{"formula": "Li2PdH4", "sg": "I4/mmm", "xc": "DFT (r2SCAN)", "shear modulus G [GPa]": 12, "elastic modulus (E) [GPa]": 32}
{"formula": "K2LiAsO4", "sg": "P212121", "xc": "DFT (PBEsol)", "shear modulus G [GPa]": 12, "elastic modulus (E) [GPa]": 31}
{"formula": "Zr5C4Cl2", "sg": "P-3m1", "xc": "DFT (r2SCAN)", "theoretical density [g/cc]": 5.53, "signed distance to the hull of all other phases (positive above) [meV per atom]": 19, "cohesive energy per atom [eV per atom]": 6.91, "DOS(E_F) [per eV per atom]": 0.49}
{"formula": "La2YMg2", "sg": "R-3m", "case": "(01-15) surface plane", "xc": "DFT (r2SCAN)", "surface energy per unit area [J m-2]": 0.88}
{"formula": "YTa2NbO6", "sg": "Cm", "xc": "DFT (r2SCAN)", "formation energy [eV per atom]": -2.75}
{"formula": "Ba2ZrO3(TeO3)", "sg": "Cm", "xc": "DFT (r2SCAN)", "magnetic moment [Bohr magnetons per atom]": 0.00}
{"formula": "AuSb2", "sg": "Pa-3", "xc": "DFT (r2SCAN)", "bulk elastic modulus [GPa]": 81}
{"formula": "BaCu2O4", "sg": "Cmmm", "xc": "hybrid DFT (HSE06)", "calculated direct gap E_g^dir [eV]": 3.10, "theoretical density [g/cc]": 4.95, "signed distance to the hull of all other phases (positive above) [meV per atom]": -16}
{"formula": "Ti2NbHgB4", "sg": "P-6m2", "xc": "DFT (r2SCAN)", "magnetic moment [Bohr magnetons per atom]": 0.00}
{"formula": "La2TeI2", "sg": "R-3m", "xc": "r2SCAN+rVV10", "bulk elastic modulus [GPa]": 22}
{"formula": "VAsO3", "sg": "R-3", "xc": "r2SCAN+rVV10", "formation energy [eV per atom]": -2.03}
{"formula": "Be3CrN4", "sg": "P-43m", "xc": "DFT (r2SCAN)", "shear modulus G [GPa]": 135, "elastic modulus (E) [GPa]": 334}
{"formula": "ZnAl3SiN5", "sg": "P1", "xc": "HISS", "band gap calculated with HISS [eV]": 5.43, "calculated E_g^dir − E_g (HISS) [eV]": 0.14}
{"formula": "ScGe", "sg": "Pnma", "case": "spin-orbit: if heavy", "xc": "isotropic Eliashberg theory in r2SCAN", "isotropic Eliashberg T_c [K]": 0.0}
{"formula": "SrW2O6", "sg": "C2/m", "xc": "Boltzmann equation in r2SCAN+U", "remark": "without scattering by spins", "lattice thermal conductivity anisotropy κ_max/κ_min at 300 K (r2SCAN+U, BTE)": 1.93, "r2SCAN+U BTE phonon thermal conductivity κ_ph in the direction of poorest heat conduction at 300 K [W m-1 K-1]": 3.01, "isotropically averaged lattice contribution to the thermal conductivity at 300 K (DFT+U, r2SCAN functional) [W m-1 K-1]": 4.69}
{"formula": "TmBiO3", "sg": "C2/c", "xc": "hybrid DFT (HSE06)", "remark": "4f moments left out", "magnetic moment [Bohr magnetons per atom]": 0.00}
{"formula": "LiBC", "sg": "P63/mmc", "case": "temperature: 300", "xc": "Boltzmann equation in r2SCAN", "directionally averaged lattice contribution to the thermal conductivity at 300 K (DFT, r2SCAN) [W m-1 K-1]": 94.9, "lattice contribution to the thermal conductivity along the least conducting axis at 300 K, calculated by solving the BTE with the r²SCAN functional [W m-1 K-1]": 27.02, "lattice thermal conductivity anisotropy ratio κ_max/κ_min at 300 K (BTE, r2SCAN)": 4.77, "r2SCAN Boltzmann-equation mean phonon linewidth relative to frequency at 300 K [%]": 0.70, "off-diagonal share of the lattice thermal conductivity at 300 K from r2SCAN Boltzmann transport [%]": 0.40}
{"formula": "CrPO4", "sg": "Cmmm", "case": "temperature: 300, grain: 20", "xc": "Boltzmann equation in r2SCAN+U", "mean phonon Γ/ω at 300 K (r2SCAN+U BTE) [%]": 1.11, "κ_C/(κ_P + κ_C) at T = 300 K (r2SCAN+U phonon BTE) [%]": 0.75}
{"formula": "chalcopyrite MgSiN2", "case": "(101) surface plane", "xc": "r2SCAN+rVV10", "surface energy per unit area [J m-2]": 2.90}
{"formula": "Ni5SbTe2", "sg": "I4/mmm", "xc": "phonons alone in r2SCAN, at 300 K", "mean free path of conduction electrons at 300 K with the r2SCAN meta-GGA [nm]": 5.3}
{"formula": "Au4Cd3Zn", "sg": "Pmma", "xc": "DFT (r2SCAN)", "magnetic moment [Bohr magnetons per atom]": 0.00}
{"formula": "Zr2CoNiGeSb", "sg": "P21/m", "xc": "Meep, on r2SCAN", "ER of the wire-grid polarizer (WGP) at 365 nm [dB]": 30.3, "wire grid polarizer transmission (365 nm) [%]": 65}
{"formula": "CoNi2Be3", "sg": "P-3m1", "xc": "r2SCAN+rVV10", "theoretical density [g/cc]": 6.61, "signed distance to the hull of all other phases (positive above) [meV per atom]": 0, "cohesive energy per atom [eV per atom]": 4.81, "DOS(E_F) [per eV per atom]": 0.25}
{"formula": "Sc2NiCu", "sg": "Fm-3m", "xc": "DFT (r2SCAN)", "theoretical density [g/cc]": 5.42, "signed distance to the hull of all other phases (positive above) [meV per atom]": 5, "cohesive energy per atom [eV per atom]": 4.50, "DOS(E_F) [per eV per atom]": 0.72}
{"formula": "spinel MgGa2O4", "xc": "DD-r2SCANH with spin-orbit coupling", "calculated band gap [eV]": 6.69}
{"formula": "Li5SrMgBi2Sb", "sg": "R3m", "xc": "phonons at Γ and the response to a field (r2SCAN+rVV10)", "static relative permittivity supplied to AMSET": 19.8, "effective polar-mode energy E_po [meV]": 25}
{"formula": "Cs4Ta2S11", "sg": "Pca21", "case": "(010) surface plane", "xc": "r2SCAN+rVV10", "surface energy per unit area [J m-2]": 0.26}
{"formula": "Mg2Cu3Si", "sg": "P63/mmc", "xc": "DFT (r2SCAN)", "rms Fermi velocity [10⁵ m/s]": 8.48, "ω_p (E ∥ a) [eV]": 4.58, "ħω_p,b [eV]": 4.58, "plasma frequency ω_p along c [eV]": 6.57}
{"formula": "GeClF", "sg": "Pnma", "case": "(301) surface plane", "xc": "r2SCAN+D4", "surface energy per unit area [J m-2]": 0.22}
{"formula": "Y4SiSe3", "sg": "R-3m", "case": "spin-orbit: if heavy", "xc": "DFT (r2SCAN)", "electrical resistivity of a square nanowire 8 nm wide at 300 K (r2SCAN, with any SOC correction) [micro-ohm cm]": 60.8}
{"formula": "In2S3", "sg": "R-3c", "xc": "PBEsol, with HSE06's band energies", "acoustic phonon contribution to electron resistivity (to the nearest 5%) [%]": 0.00, "electron transport lifetime τ_tr [fs]": 61, "μ_e (best axis, full e–ph matrix elements) [cm² V⁻¹ s⁻¹]": 940, "thermopower magnitude at an electron density of 10¹⁸ cm⁻³ from the same model [μV K⁻¹]": 180, "n-type density-of-states effective mass from HSE06 bands [m_0]": 0.11, "ab-plane electron mobility μ_e for tetragonal, trigonal or hexagonal symmetry [cm² V⁻¹ s⁻¹]": 940}
{"formula": "Zn2GaAl2", "sg": "I4/mmm", "xc": "vdW-DF-cx", "theoretical density [g/cc]": 5.33, "signed distance to the hull of all other phases (positive above) [meV per atom]": 27, "DOS(E_F) [per eV per atom]": 0.32}